DFT results

## vanadium aluminum carbide (space group P6₃/mmc), vacancy-mediated Ge diffusion, on Al's site, paired with a vacancy of Al
optB86b-vdW on r²SCAN geometries results
remark: the same calculation in r2SCAN missed its lab check
Q at fixed vacancy concentration: 0.56 eV

## the reaction Al(Me-amd)(CH3)2* → Al(Me-amd)(CH3)* + CH3* on Al/Cu-terminated θ-CuAl2(101), Me-amd: N,N'-dimethylacetamidinate
r²SCAN+rVV10//rev-vdW-DF2 results
remark: the same calculation in rev-vdW-DF2 missed its lab check
activation energy from the adsorbed reactant: 0.14 eV
transition-state level on the energy profile, with the gas-phase reactant as zero: -1.47 eV

## aqueous-phase reaction between HF and Si(OH)₃(Si(GeH₃)₃) producing SiF(OH)₃ and SiH(GeH₃)₃, undissociated molecules at 1 mol/L in pure water, no explicit solvent
ωB97M-V/C-PCM//B3LYP-D4 results
remark: checked against only a few measurements
reaction Gibbs energy ΔrG at 25 °C: -151.0 kJ/mol

## Ga dangling bond (backed by two As and one O) with Si in place of the Ga near the interface of Al2O3 on Ga-terminated GaAs(001), 0.7 Å into the GaAs from interface 1, the upper cation-terminated (001) face of GaAs against Al2O3
r²SCAN results
remark: one site in one model; the same calculation in HSE06 missed its lab check
Fermi level position above the GaAs VBM where the stable charge state changes between +1 and 0: 0.36 eV